First-principles data

CsRb<sub>2</sub>CoO<sub>4</sub> in I-4m2 / SCAN+rVV10 / m<sub>h</sub>* (harmonic average over directions) 2.272 m_0 / maximum local spin moment 1.994 Bohr magnetons